[r2SCAN+rVV10] 5-layer stack of WS2 in AbA CaC AcA CaC AcA stacking, site letters run upward through the stack, cations lowercase and anions uppercase (remark: not checked against measurements): interlayer binding energy Eb per interface = 22.63 meV Å⁻², dipole potential step (upper vacuum relative to lower vacuum) = 54.6 mV, P_2D (out of plane, positive upward) = 0.483 pC/m
[r2SCAN+rVV10] a 4-layer stack of BN in Ab Ca Ac Cb stacking, sites lettered from the bottom, anions in capitals (remark: not checked against measurements): interlayer binding energy Eb per interface = 21.20 meV Å⁻², dipole potential step (upper vacuum relative to lower vacuum) = 0.0 mV, P_2D (out of plane, positive upward) = 0.000 pC/m
[r2SCAN+rVV10] 5-layer stack of MoS2 in AbA BcB AbA BcB CaC stacking, site letters run upward through the stack, cations lowercase and anions uppercase (remark: not checked against measurements): interlayer binding energy Eb per interface = 22.13 meV Å⁻²
[DFT (LDA)] 4-layer stack of H-MoTe2 in AbA CaC AbA BcB stacking, site letters run upward through the stack, cations lowercase and anions uppercase (remark: not checked against measurements; the LDA lacks long-range dispersion): interlayer binding energy Eb per interface = 13.61 meV Å⁻²
[r2SCAN+rVV10] PtSe2/Ga2Se3 heterobilayer with polar α-In2Se3-type Ga2Se3, 1×1 stacked on 1×1, lattice mismatch accommodated by straining the polar layer, polarized away from PtSe2 with its sixfold-coordinated side in contact (remark: not checked against measurements): interlayer BE = 18.26 meV Å⁻², interlayer distance between facing atomic planes = 3.100 Å, electrostatic potential step ΔV (upper minus lower vacuum) = -1.451 V, charge transfer in electrons from the polar layer to PtSe2 = 3.53 ×10¹² cm⁻²
[DFT (LDA)] a 4-layer stack of WSe2 in AbA CaC BcB CbC stacking, sites lettered from the bottom, anions in capitals (remark: not checked against measurements; the LDA lacks long-range dispersion): interlayer binding energy Eb per interface = 12.78 meV Å⁻²
[rev-vdW-DF2] parallel-aligned van der Waals bilayer of PtSe2 atop GaSe undergoing the AbbA BcA to AbbA CaB sliding transition, stacking listed bottom to top, anions in uppercase, layers strained to a common in-plane lattice constant (remark: not checked against measurements; sensitive to the choice of valence shells): interlayer binding energy (in AbbA CaB stacking) = 17.69 meV/Å², sliding barrier (out of AbbA CaB stacking) = 19.29 meV per unit cell, sliding barrier per area (out of AbbA CaB stacking) = 1.586 meV/Å², sliding barrier (out of AbbA BcA stacking) = 18.04 meV per unit cell, peak interlayer shear stress (out of AbbA CaB stacking) = 361 MPa
[DFT (LDA)] bilayer of PtSSe (S-Pt-Se from the bottom) on H-MoTe2 sliding from AbA BcA to AbA CaB stacking, stacking listed bottom to top, anions in uppercase, layers strained to a common in-plane lattice constant (remark: not checked against measurements; the LDA lacks long-range dispersion): interlayer binding energy (in AbA BcA stacking) = 17.91 meV/Å²
[DFT (LDA)] an antiparallel bilayer of CdI2-type ZnCl2 on H-MoTe2 sliding from AbA BaC to AbA CbA stacking, sites lettered from the bottom, anions in capitals, strained to a common lattice (remark: not checked against measurements; the LDA lacks long-range dispersion): interlayer adhesion energy in AbA BaC stacking = 8.61 meV Å⁻²
[optB86b-vdW] bilayer of WSSe (S-W-Se from the bottom) on MoSSe (Se-Mo-S from the bottom) sliding from AbA BaB to AbA CbC stacking, stacking listed bottom to top, anions in uppercase, layers strained to a common in-plane lattice constant (remark: not checked against measurements; sensitive to the choice of valence shells): interlayer adhesion energy in AbA BaB stacking = 24.85 meV Å⁻², energy barrier for sliding out of AbA BaB stacking = 18.80 meV per unit cell, interlayer sliding barrier per unit area starting from the AbA BaB configuration = 2.083 meV Å⁻², lateral sliding barrier from the AbA CbC-stacked structure = 8.86 meV per unit cell, maximum lateral restoring force per unit area for interlayer sliding out of AbA BaB stacking = 490 MPa
[rev-vdW-DF2] parallel bilayer of WSi2N4 sliding from AbBcBbA BcCaCcB to AbBcBbA CaAbAaC stacking, site letters run upward through the stack, cations lowercase and anions uppercase (remark: not checked against measurements; sensitive to the choice of valence shells): interlayer BE = 23.34 meV Å⁻², barrier to relative in-plane translation of the layers = 11.60 meV per unit cell, interlayer slip barrier per unit interface area = 1.583 meV Å⁻², maximum interlayer shear stress = 472 MPa
[rev-vdW-DF2] stack of α-In2Se3 (fourfold side down), α-In2Se3 (fourfold side down) and α-In2Se3 (fourfold side up) (bottom to top) in AbBcA BcCaB CbAaC stacking, site letters run upward through the stack, cations lowercase and anions uppercase (remark: not checked against measurements; rough, as the gap is nearly or fully closed): interlayer binding energy Eb per interface = 17.40 meV Å⁻², dipole potential step (upper vacuum relative to lower vacuum) = -653.6 mV, P_2D (out of plane, positive upward) = -5.787 pC/m
[r2SCAN+rVV10] InSe monolayer on a polar single-layer α-In2Se3 substrate, 1×1 stacked on 1×1, lattice mismatch accommodated by straining the polar layer, polarized away from InSe with its sixfold-coordinated side in contact (remark: not checked against measurements): interlayer BE = 15.60 meV Å⁻², interlayer distance between facing atomic planes = 3.070 Å, electrostatic potential step ΔV (upper minus lower vacuum) = -1.280 V, charge transfer in electrons from the polar layer to InSe = -1.99 ×10¹² cm⁻²
[rev-vdW-DF2] bilayer of WSSe (S-W-Se from the bottom) on WSSe (Se-W-S from the bottom) sliding from AbA BaB to AbA CbC stacking, site letters run upward through the stack, cations lowercase and anions uppercase (remark: not checked against measurements; sensitive to the choice of valence shells): interlayer adhesion energy in AbA BaB stacking = 22.30 meV Å⁻², energy barrier for sliding out of AbA BaB stacking = 20.60 meV per unit cell, interlayer sliding barrier per unit area starting from the AbA BaB configuration = 2.275 meV Å⁻², lateral sliding barrier from the AbA CbC-stacked structure = 8.20 meV per unit cell, maximum lateral restoring force per unit area for interlayer sliding out of AbA BaB stacking = 522 MPa
[optB86b-vdW] bilayer of WSSe (S-W-Se from the bottom) on WSe2 sliding from AbA BaB to AbA CbC stacking, stacking listed bottom to top, anions in uppercase, layers strained to a common in-plane lattice constant (remark: not checked against measurements; sensitive to the choice of valence shells): interlayer adhesion energy in AbA BaB stacking = 25.12 meV Å⁻², energy barrier for sliding out of AbA BaB stacking = 23.93 meV per unit cell, interlayer sliding barrier per unit area starting from the AbA BaB configuration = 2.597 meV Å⁻², lateral sliding barrier from the AbA CbC-stacked structure = 5.25 meV per unit cell, maximum lateral restoring force per unit area for interlayer sliding out of AbA BaB stacking = 564 MPa
[optB86b-vdW] bilayer of H-MoSTe (Te-Mo-S from the bottom) on MoSe2 sliding from AbA BaB to AbA CbC stacking, stacking listed bottom to top, anions in uppercase, layers strained to a common in-plane lattice constant (remark: not checked against measurements; sensitive to the choice of valence shells): interlayer adhesion energy in AbA BaB stacking = 26.38 meV Å⁻², energy barrier for sliding out of AbA BaB stacking = 38.76 meV per unit cell, interlayer sliding barrier per unit area starting from the AbA BaB configuration = 4.074 meV Å⁻², lateral sliding barrier from the AbA CbC-stacked structure = 1.39 meV per unit cell, maximum lateral restoring force per unit area for interlayer sliding out of AbA BaB stacking = 771 MPa